- monoclinic ZrPtZn3 (#11): r2SCAN bandwidth of hyperbolic dispersion 0.00 eV, absorptive part ε2 of the interband dielectric function averaged from 800 to 2500 nm 34
- tetragonal KEuCu2F8 (#97): r²SCAN shifted to the HSE06 gap refractive index n (λ → ∞) 1.54, electronic contribution to the dielectric constant 2.36, refractive index at 589 nm 1.56, double refraction at long wavelengths 0.037, optical anisotropy Δn (589 nm) 0.045, Abbe number Vd 27
- orthorhombic MgGaAl4 (#65): r2SCAN minimum Al–Al interatomic distance 2.81 angstrom, shortest Mg–Ga distance 2.84 angstrom
- Ti2PdPt (Cmmm): r2SCAN elastic stiffness constant C44 97.0 GPa, elastic stiffness constant C55 38.1 GPa, elastic stiffness constant C66 95.2 GPa